Computed values

With r2SCAN+rVV10, we obtain for C12H10Cl2NNaO5 (P-1) a ΔE_f of -0.5 eV/atom.
With r2SCAN+U shifted to the HSE06 gap, we obtain for Tl2WCl2F4 (C2/m) a principal index of refraction at λ = 589 nm with vibration direction 25° from c of 1.93, an index of refraction along b at a wavelength of 589 nm of 1.98 and a n (λ = 589 nm, E at 21° to a) of 2.03.